Simulation summary

## barium magnesium selenide (Ba$_4$MgSe$_5$) (R-3m, No. 166)
mBEEF results
average electron effective mass: 0.48 m0

## Ca2AuO2Br (R-3m)
DFT-r2SCAN results
average electron effective mass: 0.56 m0

## lithium silver gallium sulfide (LiAgGa$_2$S$_4$) (I-42m, No. 121)
mBEEF results
average electron effective mass: 0.28 m0

## GaVO4 (Cmcm)
PBEsol+U results
remark: doubtful
average electron effective mass: 2.62 m0